Calculated properties

crystal & symmetry & case & theory & remark & result \\
\hline
TaWSi4 & - & (010) film, about 8 Å thick ({001} on the underlying tetragonal axes), with Ge for the outermost Si & PBEsol & - & WF 4.27 eV \\
GaTeCl & #58 & ultrathin sheet, thickness 1 layer & r2SCAN+D3(BJ) & - & mean distance to the closest neighbouring atom 2.326 Å; out-of-plane distance between the outermost atoms 5.239 Å; cell parameter a 4.097 Å; cell length b 5.824 Å \\
PtCoAl & #107 & (100) surface plane, 5.5-Å-thick slab & LDA & - & net spin moment 0.53 μB per atom \\
W$_{2}$SSe$_{3}$ & #2 & neutral Se vacancy (site 3 of 3), 24-site supercell & GFN1-xTB (tight binding) & - & theoretical width of the largest electronic gap close to E$_{F}$ 0.209 eV; theoretical HOMO-LUMO gap 0.209 eV \\
ReSTe & #216 & (001) surface plane, 15.0-Å-thick slab & PBEsol & - & surface energy per unit area 0.64 J/m2 \\
Sn3Ge5 & P3m1 & neutral Sn vacancy (site 2 of 3), 32-atom cell, Sn-rich & PBEsol & doubtful & defect formation energy 2.18 eV \\
CoPtSi$_{2}$ & #26 & substitutional In impurity at the Si site (next to 4 Co, 2 Pt and 2 Si), doped with 6.25% indium & PBE & - & cell parameter a 3.379 Å; cell length b 6.036 Å; unit-cell edge length c 5.391 Å; mean distance between the dopant and its 8 nearest neighbours 2.658 Å; change in cell volume per atom 2.054 % \\
Mn$_{2}$SbBi & #187 & - & SevenNet-l3i5 (machine-learned potential) & - & volume 21.7 Å3/atom \\
β-Sn$_{3}$N$_{4}$ & - & - & PET-MAD-S 1.6 (machine-learned potential) & - & ΔE$_{f}$ 0.20 eV atom⁻¹ \\
Ge$_{2}$Ti$_{2}$Te$_{5}$ & #164 & - & rev-vdW-DF2 & - & cell parameter a 3.810 Å; unit-cell edge length c 18.53 Å \\
GaAlSb$_{2}$ & #8 & substitutional Si impurity at the Sb site (site 1 of 8), doped with 12.5% silicon & PBE+D3 & - & theoretical width of the largest electronic gap close to E$_{F}$ 0.653 eV; theoretical HOMO-LUMO gap 0.000 eV \\
MoSeS & #6 & ultrathin sheet, 2 layers thick & HSE06@PBE & - & theoretical minimum direct band gap 1.949 eV \\